Simulation summary

HSE06 predicts that a (11-20) film of MgScIr2Ga2 (about 9 Å thick, with In for the outermost Ga) has a calculated bandgap energy of 0.0 eV.
HSE06 predicts that Fe2Ge8As3P5 (space group P1, #1) has a calculated bandgap energy of 1.6 eV.
optB88-vdW predicts that Zr3Pd2Al (space group P4/mmm, #123) has a calculated bandgap energy of 0.0 eV.
r2SCAN+D4 gives a nanosheet of InSb3STe5 (space group Cm, #8) (2 monolayers) a calculated bandgap energy of 0.5 eV.